When SrBaO4 (Cmmm) (biaxially strained by -0.5% in the (100) plane) is calculated with r²SCAN, the volume is 15.3 Å³/atom.

When Zr3HfB4 (Cm) is calculated with optB86b-vdW, the density of states within about 0.4 eV of the Fermi level is 0.633 states/eV per atom.

When BaPbCdO2Cl2 (Cm) (on the lattice of SrPbCdO2Cl2) is calculated with mBJ, the calculated band gap is 3.76 eV.

We ran r²SCAN+rVV10 on Ir2ZrSSe5 (Cm) and found that its lowest optical phonon at the zone centre (negative if imaginary) is 72.00 cm⁻¹.

We ran r²SCAN on InGaAl4P2Bi4 (Cm) and found that its density is 5.753 g/cm³, its mean distance to the nearest neighbour is 2.515 Å, its lattice constant a is 7.497 Å, its lattice constant b is 12.95 Å, its lattice constant c is 7.494 Å and its β of the conventional cell is 109.2 °.

We ran r²SCAN on AlLiCs2Cl6 (Fm-3m) (biaxially strained by +0.75% in the (111) plane) and found that its energy relative to the unstrained cell is 0.507 meV/atom and its mean in-plane stress, positive in tension is 0.414 GPa.

We ran r²SCAN on CaBa3P4As4 (Cm) (remark: doubtful: it relaxed to a cell whose proportions differ from the given one's by over 8%) and found that its longitudinal speed of sound in a polycrystal is 4.073 km/s, its transverse speed of sound in a polycrystal is 2.242 km/s and its elastic Debye temperature is 249.6 K.

We ran PET-OMat-S (machine-learned potential) on NiRuSi2 (P4mm) and found that its volume is 12.5 Å³/atom.

Experimentally, unstrained WS2 (3R, R3m) has a smallest direct gap of 2.06 eV (77 K, A exciton transition energy, exciton binding not added). When 3R-WS2 (R3m) (biaxially strained by +4.5% in the (0001) plane) is calculated with r²SCAN+rVV10, the calculated smallest direct gap is 1.438 eV.

We ran N12-SX on Pt3Se4Te2 (C2/m) and found that its calculated band gap is 0.00 eV.

We ran TASK on NbCuNa2S4 (I-42m) (remark: doubtful) and found that its mean electron effective mass is 0.86 m_e.

We ran PET-OMat-S (machine-learned potential) on SnGeSi6 (Amm2) and found that its formation energy is 0.08 eV/atom.